Q: What does PBEsol give for Co2Si (Fm-3m) (-1% biaxial strain in the (001) plane)?
A: The electronic density of states near the Fermi level (within about 0.2 eV) is 1.424 states/eV per atom, the average band velocity magnitude at E_F is 3.016 10⁵ m/s, the spin polarization ratio near the Fermi energy is -35.46 %, the maximum local spin moment is 0.256 Bohr magnetons, the strain energy E_s is 2.200 meV atom⁻¹ and the ⟨σ_∥⟩ (tension positive) is -3.058 GPa.